Within r²SCAN-D4//ωB97X-D3(BJ), the gas-phase oxygen transfer MoCl4 + N2O → MoOCl4 + N2 (remark: the same calculation in ωB97M-V missed its lab check on activation energies; spin-contaminated) is found to have an enthalpy of the singlet transition state relative to the separated reactants at 298 K of 93.3 kJ mol⁻¹. Within r²SCAN-D4//PBE0-D3(BJ), the gas-phase reaction Zr(NEt2)4 + H2O → Zr(NEt2)3(OH) + HNEt2 (remark: not checked against measurements; the reactants first form a complex; the barrier from the reactants' complex may be much higher) is found to have a ΔH‡ (298 K), one step, relative to separated reactants of -27.0 kJ mol⁻¹.